r2SCAN meta-GGA run on RbLi6IrO6 (R-3m) finished: valence-band hole effective mass within the ab plane = 14 m_0, effective hole mass along the crystallographic c axis = 7.9 m_0
r2SCAN+rVV10 run on copper(II) triflate (No. 2) finished: elastic tensor component C11 = 61.3 GPa, elastic tensor component C12 = 5.4 GPa, elastic tensor component C13 = 8.9 GPa, elastic tensor component C22 = 35.1 GPa, elastic tensor component C23 = 10.9 GPa, elastic tensor component C33 = 44.6 GPa
r2SCAN meta-GGA run on Yb(CH3ON)2(HCO2)3 (No. 5) finished: incompressibility = 40 GPa
r2SCAN meta-GGA run on Ga2Pd4Sr (No. 136) finished: resistivity–mean free path product along the worst axis = 18.2 ×10⁻¹⁶ Ω m²
r2SCAN meta-GGA run on BBiTi3 (No. 194) finished: volume-specific absorption cross-section σ_abs/V of a small sphere in H₂O (400–700 nm) = 14 μm²/μm³, volume-specific absorption cross-section σ_abs/V of a small sphere in H₂O (700–1350 nm) = 5.7 μm²/μm³
r2SCAN+rVV10 run on AgAuBa2P2 (No. 187) finished: heat of formation = -0.96 eV atom⁻¹
r2SCAN meta-GGA run on Y3Ag4Ga2 (C2/m) finished: 4p-projected electron count per Ga site in the occupied bands = 2.7, band center ε_4p − EF of occupied Ga states = -2.06 eV
r2SCAN shifted to the HSE06 gap run on BaGaH5 (No. 4) finished: long-wavelength limit of the optical refractive index n∞ = 1.89, optical dielectric constant = 3.56, optical constant n at 589 nm = 1.94, Δn (long-wavelength limit) = 0.014, birefringence at 589 nm = 0.013, Abbe number = 23
r2SCAN meta-GGA run on ClGe2La3S8 (No. 15) finished: Ge–S nearest-neighbor distance = 2.20 Å, La–Cl nearest-neighbor distance = 2.90 Å, La–S nearest-neighbor distance = 2.93 Å
r2SCAN+rVV10 run on SrPtSb (P-6m2) finished: Sr-site Vzz = -1.94 ×10²¹ V/m², EFG asymmetry parameter η at the Sr site = 0.00, Sr NQCC (absolute value) = 14.3 MHz, highest pure quadrupole resonance frequency of strontium = 2.38 MHz, Sb-site Vzz = -4.89 ×10²¹ V/m², EFG asymmetry parameter η at the Sb site = 0.00
r2SCAN+U run on thallium nickelate (No. 62) finished: volume scaling exponent of the magnetic moment = 1.41, bulk modulus (K) = 171 GPa
r2SCAN+rVV10 run on Ga2I8Pd (No. 12) finished: energy separation between the two highest valence bands = 0.09 eV
r2SCAN+rVV10 run on AlGaK2Se4 (No. 82) finished: energy separation between the two highest valence bands = 0.54 eV
r2SCAN meta-GGA run on full-Heusler Ga2LiRh finished: Li–Ga nearest-neighbor distance = 2.60 Å, Rh–Ga nearest-neighbor distance = 2.60 Å
r2SCAN+rVV10 run on Cs2HoLuS4 (No. 164) finished: m*_DOS (electrons) = 1.1 m_0, effective DOS Nc (T = 300 K) = 3e+19 cm⁻³, energy difference between the first and second conduction bands = 0.38 eV, hole effective mass = 1.1 m_0, density of states effective mass of holes = 2.5 m_0, effective density of states at the valence band edge at 300 K = 1e+20 cm⁻³
r2SCAN meta-GGA run on AgCl6MgRh (No. 163) finished: E above hull = 10 meV/atom, cohesive energy Ec = 3.22 eV atom⁻¹, mass per unit volume = 3.73 g cm⁻³